crystal & symmetry & system & functional & remark & result \\
\hline
Mg$_{2}$ScO$_{4}$ & I4/mmm, #139 & - & DFT-PBEsol & - & electronic density of states near the Fermi level (within about 0.2 eV) 0.759 states/eV per atom \\
Ca2IrInO6 & C2/m & - & OFR2 & - & electronic density of states near the Fermi level (within about 0.2 eV) 0.452 states/eV per atom; spin polarization near the Fermi level -82.39 %; max. atomic spin moment m$_{s}$ 1.066 μ_B \\
HfNi2Si2 & I4/mmm & -0.75% uniaxial strain along [100] & DFT (LDA) & - & electronic density of states near the Fermi level (within about 0.2 eV) 0.529 states/eV per atom \\
bcc Sn & Im-3m & - & AM05 & - & electronic density of states near the Fermi level (within about 0.2 eV) 0.589 states/eV per atom; average band velocity magnitude at E$_{F}$ 14.62 10⁵ m/s \\
CsKUBr$_{6}$ & F-43m, #216 & (111) biaxial strain, ε = +0.5% & DFT-PBEsol & doubtful & electronic density of states near the Fermi level (within about 0.2 eV) 1.110 states/eV per atom; spin polarization near the Fermi level 100 % \\
AlB$_{2}$N$_{2}$Sb & Imm2, #44 & - & DFT-PBEsol & - & electronic density of states near the Fermi level (within about 0.2 eV) 0.184 states/eV per atom \\
CeSn & P6$_{3}$/mmc, #194 & - & DFT-PBEsol & doubtful & electronic density of states near the Fermi level (within about 0.2 eV) 3.763 states/eV per atom \\
niobium disulfide & R-3m, #166 & ε = +4.5% along [1-100], all other strain components zero & HSE06+D3(BJ) & - & electronic density of states near the Fermi level (within about 0.2 eV) 0.474 states/eV per atom; average band velocity magnitude at E$_{F}$ 5.686 10⁵ m/s; energy relative to the unstrained structure 18.75 meV atom⁻¹; uniaxial stress (tension positive) 6.870 GPa \\